DFT results

Formula; Symmetry; Functional; Result
zinc-blende SiGe; F-43m; GFN1-xTB (tight binding); "G_Hill 39.11 GPa; Hill Young's modulus EH 100.2 GPa; energy relative to the P3m1 phase 10.54 meV/atom; VRH Poisson's ratio 0.281; Vickers hardness predicted by an empirical model 5.906 GPa"
InGaS2; P4/mmm; SevenNet-l3i5 (machine-learned potential); "G_Hill 22.37 GPa; Hill Young's modulus EH 59.49 GPa; C11 83.52 GPa; C12 50.89 GPa; C13 36.44 GPa; C33 110.8 GPa"